Simulation summary

Within optB86b-vdW, a bilayer of ZrSSe (Se-Zr-S from the bottom) on ZrSe2 midway between AbC AcB and AbC BaC stacking (sites lettered from the bottom, anions in capitals, strained to a common lattice) (remark: not checked against measurements; sensitive to the choice of valence shells) is found to have a stacking energy with respect to AbC AcB of 14.56 meV per unit cell and an interlayer spacing d (between the facing atomic planes) of 3.160 Å.
AbC BaC-stacked ZrSSe on SnSe2, with ZrSSe ordered S-Zr-Se from the bottom (sites labeled bottom to top, uppercase for anions and lowercase for cations, strained to the same lattice parameter) was studied in DFT (LDA) (remark: not checked against measurements), where its stacking energy with respect to AbC AcB equals -19.82 meV per unit cell, its interlayer spacing d (between the facing atomic planes) equals 2.830 Å, its electrostatic potential difference (vacuum above minus vacuum below) equals -144.9 mV, its interlayer shear mode (SM) frequency for rigid layers equals 16.5 1/cm and its LB mode frequency (rigid-layer approximation) equals 34.9 1/cm.
Within DFT (LDA), the SnSSe-on-SnS2 bilayer, AbC CbA stacked, with the SnSSe layer ordered S-Sn-Se upward (sites labeled bottom to top, uppercase for anions and lowercase for cations, strained to the same lattice parameter) (remark: not checked against measurements) is found to have a stacking energy with respect to AbC AcB of 81.89 meV per unit cell, an interlayer spacing d (between the facing atomic planes) of 3.659 Å and an electrostatic potential difference (vacuum above minus vacuum below) of 287.9 mV.